{"compound": "ZrIrAs", "space_group": "P31m, no. 157", "system": "As_Ir^0, 27-atom cell, from the pure elements", "method": "DFT-r2SCAN", "E_f [eV]": 1.7}
{"compound": "HfFe4Pd", "space_group": "F-43m, no. 216", "system": "Pd_Hf^0, 24-atom cell, from the pure elements", "method": "DFT-PBEsol", "E_f [eV]": 1.7}